Relaxed structures from a DFT study of the aqueous equilibrium [Ge(C2O4)2(OH)2]²⁻ + C2H2O4 ⇌ [Ge(C2O4)3]²⁻ + 2 H2O; ligand, in any protonation state: oxalate

They can include metastable forms and fragments. Learned potentials proposed many of the starting structures.

A dissolved species (6 C, 1 Ge and 12 O atoms, charge -2, singlet), relaxed in B3LYP-D4 in a continuum of water:
19
pbc="F F F"
Ge -0.001 0.001 0.005
O 0.558 0.039 1.825
C 1.712 0.615 2.029
O 2.25 0.743 3.112
C 2.365 1.144 0.717
O 1.637 0.912 -0.341
O 3.441 1.71 0.718
O -1.513 -1.059 0.472
C -1.343 -2.345 0.328
O -2.182 -3.193 0.56
C 0.082 -2.713 -0.185
O 0.837 -1.667 -0.379
O 0.418 -3.867 -0.371
O -0.504 0.186 -1.824
C -1.255 1.221 -2.08
O -1.69 1.519 -3.176
C -1.56 2.076 -0.814
O -1.012 1.593 0.268
O -2.24 3.082 -0.866

A dissolved species with 12 outer waters (6 C, 1 Ge, 24 H and 24 O atoms, charge -2, singlet), relaxed in B3LYP-D4 in a continuum of water:
55
pbc="F F F"
Ge -0.237 0.246 -0.137
O 0.045 0.37 1.739
C 1.174 0.916 2.084
O 1.563 1.051 3.232
C 2.014 1.388 0.865
O 1.443 1.115 -0.269
O 3.089 1.948 0.99
O -1.794 -0.815 0.132
C -1.615 -2.099 0.017
O -2.49 -2.941 0.101
C -0.138 -2.483 -0.269
O 0.64 -1.44 -0.352
O 0.222 -3.636 -0.414
O -0.416 0.385 -2.03
C -1.063 1.438 -2.434
O -1.218 1.758 -3.601
C -1.637 2.283 -1.265
O -1.302 1.822 -0.096
O -2.337 3.261 -1.461
O -3.064 4.826 0.784
H -2.831 4.261 0.017
H -4.032 4.86 0.774
O 3.46 3.04 -1.722
H 3.395 2.236 -2.299
H 3.495 2.685 -0.813
O 0.533 4.276 1.104
H 1.438 4.232 1.445
H 0.63 4.121 0.135
O 3.184 -1.352 -1.595
H 3.334 -2.203 -2.033
H 2.315 -1.447 -1.155
O -0.11 -2.662 2.68
H -0.097 -2.052 3.447
H -0.741 -3.375 2.922
O 0.832 3.832 -1.62
H 0.722 4.637 -2.147
H 1.788 3.59 -1.713
O 3.253 0.83 -3.319
H 3.18 0.035 -2.741
H 2.45 0.824 -3.887
O -1.941 -4.749 3.139
H -2.768 -4.265 2.92
H -1.686 -5.202 2.302
O 0.037 -0.775 4.801
H 0.58 -0.086 4.365
H 0.575 -1.082 5.546
O 1.046 0.812 -5.04
H 0.217 1.125 -4.621
H 1.201 1.428 -5.773
O -4.141 -3.164 2.371
H -3.733 -2.978 1.5
H -4.964 -3.633 2.166
O -1.041 -5.89 0.751
H -1.772 -6.197 0.194
H -0.683 -5.105 0.283
